DFT results

* CuAu-ordered In$_{0.5}$Ga$_{0.5}$P (P$\bar{4}$m2): GFN1-xTB (tight binding) atomic volume 24.1 Å3/atom
* KSb$_{2}$(010) (C2/m), 8.4 Å thick layer: HSE06@PBE E$_{vac}$ − E$_{CBM}$ 3.44 eV